PBEsol run on Ni4Rh5Cu (P4/mmm) finished: lowest optical phonon at the zone centre (negative if imaginary) = 64.79 cm⁻¹
r2SCAN+D3(BJ) run on C8H4N2S2 (P21/c), at 2 GPa finished: lowest optical phonon at the zone centre (negative if imaginary) = 45.13 cm⁻¹
PET-OMat-S (machine-learned potential) run on TaTiCo3Cu (R3m) finished: lowest optical phonon at the zone centre (negative if imaginary) = -44.95 cm⁻¹
rVV10 run on Zr2SSe3 (Cm) (remark: doubtful: it relaxed to a cell whose proportions differ from the given one's by over 8%) finished: lowest optical phonon at the zone centre (negative if imaginary) = 78.19 cm⁻¹
PET-OMat-S (machine-learned potential) run on Ir2Pt3Cu2 (R3m) finished: lowest optical phonon at the zone centre (negative if imaginary) = 36.65 cm⁻¹
SevenNet-0 (machine-learned potential) run on Ag2CdGeSe2Te2 (Fmm2) finished: lowest optical phonon at the zone centre (negative if imaginary) = 15.65 cm⁻¹
PET-OMat-S (machine-learned potential) run on TaWV2C4 (C2/m) finished: lowest optical phonon at the zone centre (negative if imaginary) = -97.51 cm⁻¹
LDA run on AgCdF3 (Pm-3m) finished: lowest optical phonon at the zone centre (negative if imaginary) = -160.1 cm⁻¹
PBEsol run on MnCuGa2 (P4/mmm) finished: lowest optical phonon at the zone centre (negative if imaginary) = 99.86 cm⁻¹
PBEsol run on Y3Pt3Sn (Cmcm) finished: lowest optical phonon at the zone centre (negative if imaginary) = 36.92 cm⁻¹
HSE06 run on Ta3PdAu2 (P4/mmm) finished: lowest optical phonon at the zone centre (negative if imaginary) = 65.01 cm⁻¹
GFN1-xTB (tight binding) run on CSi7 (I-42m) finished: lowest optical phonon at the zone centre (negative if imaginary) = 154.0 cm⁻¹
SevenNet-l3i5 (machine-learned potential) run on Mg3WPt12 (P4/mmm) finished: lowest optical phonon at the zone centre (negative if imaginary) = 41.92 cm⁻¹
PET-MAD-S 1.6 (machine-learned potential) run on Hf6CO2 (P-31m) finished: lowest optical phonon at the zone centre (negative if imaginary) = 89.30 cm⁻¹
HSEsol run on LiCdBN2 (I-4m2) finished: lowest optical phonon at the zone centre (negative if imaginary) = 160.4 cm⁻¹
SevenNet-0 (machine-learned potential) run on Na2TcFCl5 (I4mm) (remark: doubtful: it relaxed to a cell whose proportions differ from the given one's by over 8%) finished: lowest optical phonon at the zone centre (negative if imaginary) = -61.06 cm⁻¹
PBEsol run on rutile MgF2, -2% (001) biaxial strain finished: lowest optical phonon at the zone centre (negative if imaginary) = 67.18 cm⁻¹
EAM (force field) run on AuCu2Al3 (P4/mmm) finished: lowest optical phonon at the zone centre (negative if imaginary) = 74.01 cm⁻¹
PBEsol run on V2ZrTaW4Si4 (Amm2) finished: lowest optical phonon at the zone centre (negative if imaginary) = 85.69 cm⁻¹
PBEsol run on ZnLuAlS4 (I-4) finished: lowest optical phonon at the zone centre (negative if imaginary) = 77.08 cm⁻¹
PET-MAD-S 1.6 (machine-learned potential) run on Sc2AuAl (P4/mmm) finished: lowest optical phonon at the zone centre (negative if imaginary) = 93.44 cm⁻¹
SevenNet-l3i5 (machine-learned potential) run on KLuFeCl6 (P312) finished: lowest optical phonon at the zone centre (negative if imaginary) = 40.66 cm⁻¹
PBEsol run on Sc4RuAu2Ga (R-3m) finished: lowest optical phonon at the zone centre (negative if imaginary) = 49.96 cm⁻¹
r2SCAN run on ZrB12 (Fm-3m) finished: lowest optical phonon at the zone centre (negative if imaginary) = 195.8 cm⁻¹
EAM (force field) run on Ta3Mo5 (Imm2) finished: lowest optical phonon at the zone centre (negative if imaginary) = 84.02 cm⁻¹
PET-MAD-S 1.6 (machine-learned potential) run on Ba2IrCuZn4 (Amm2) finished: lowest optical phonon at the zone centre (negative if imaginary) = 50.10 cm⁻¹
PBEsol run on HgMgTe2 (R3m) finished: lowest optical phonon at the zone centre (negative if imaginary) = 25.97 cm⁻¹
MACE-MPA-0 (machine-learned potential) run on Lu2AlNbO7 (Cm) finished: lowest optical phonon at the zone centre (negative if imaginary) = 87.48 cm⁻¹
PET-MAD-S 1.6 (machine-learned potential) run on AgCd5 (I4/mcm) finished: lowest optical phonon at the zone centre (negative if imaginary) = 30.17 cm⁻¹
PET-OMat-S (machine-learned potential) run on NaRhSe2 (R-3m) finished: lowest optical phonon at the zone centre (negative if imaginary) = 106.3 cm⁻¹
MACE-MPA-0 (machine-learned potential) run on MnRhPd6 (Fmmm) finished: lowest optical phonon at the zone centre (negative if imaginary) = 85.04 cm⁻¹
MACE-MPA-0 (machine-learned potential) run on GaAl4AsSb4 (Cm) finished: lowest optical phonon at the zone centre (negative if imaginary) = 56.04 cm⁻¹